DFT results

Ru2Ni (Cmcm, No. 63) | r2SCAN (remark: without LO-TO splitting) | maximum zone-center phonon frequency (no LO-TO splitting): 243 1/cm
cubic Laves phase NbCo2, uniaxial [001] strain of -3% | r2SCAN | total energy per atom referenced to zero strain: 10.59 meV/atom | σ_uniaxial (tensile > 0): -8.977 GPa
KYbO2 (R-3m, No. 166), fixed RbYbO2 cell | r2SCAN | electron effective mass: 0.44 m_e
PbCdSe2 (P4/mmm) | PET-OMat-S (machine-learned potential) | atomic volume: 27.0 Å³ per atom
Ru2TaVO8 (Imm2) | r2SCAN | DOS near EF (about ±0.4 eV): 0.426 states/eV per atom
WPdNi2Ge2 (P4mm, No. 99) | PBEsol | K0: 209 GPa
MnBGe (P21/m, No. 11) | optPBE-vdW (remark: doubtful: it includes the strain energy of another functional's geometry) | ΔHf: -0.04 eV atom⁻¹
V4Fe5Ga (P4/mmm, No. 123) | OFR2 | atomic volume: 11.5 Å³ per atom
Fe5Ga2Si (I4/mmm), +0.75% biaxial strain in the (001) plane | r2SCAN | DOS near EF (about ±0.2 eV): 0.963 states/eV per atom | spin polarisation near the Fermi level: -51.20 % | maximum site-projected spin moment: 2.564 Bohr magnetons
KH2PO3Se (Cm, No. 8) | WC | atomic volume: 15.0 Å³ per atom
Sr3SiO (Pnma), +2.4% biaxial strain in the (001) plane | r2SCAN | maximum first-shell bond length around silicon: 3.584 Å | lattice strain perpendicular to the (001) planes: -1.492 %
ZrGa6 (Fm-3m, No. 225) | LDA | lowest ω_opt(Γ) (< 0 if imaginary): 21.89 1/cm